Calculated properties

* ZnGeN2 (11-20) in R3m, rhombohedral, 8.0 Å thick: DFT (PBEsol) mean distance to the nearest neighbour 1.846 Å, distance between the film's outermost nuclei 6.920 Å, shortest distance between two atoms 1.744 Å
* ScAg2 (001) in I4/mmm, tetragonal, 17.9 Å thick: DFT (PBE) mean distance to the nearest neighbour 2.932 Å, distance between the film's outermost nuclei 16.56 Å, shortest distance between two atoms 2.923 Å
* ScInAl2N4 (11-20) in P3m1, trigonal, 6.6 Å thick: DFT (PBEsol) mean distance to the nearest neighbour 1.915 Å, distance between the film's outermost nuclei 5.339 Å, shortest distance between two atoms 1.796 Å
* Zr2Sn2S4TeSe3, two-dimensional structure: DFT (PBEsol) mean distance to the nearest neighbour 2.614 Å, height between the outermost atoms 3.515 Å, lattice constant a 7.319 Å, lattice constant b 13.34 Å, mean distance from Se to its 3 nearest neighbours 2.701 Å, mean distance from Te to its 3 nearest neighbours 2.917 Å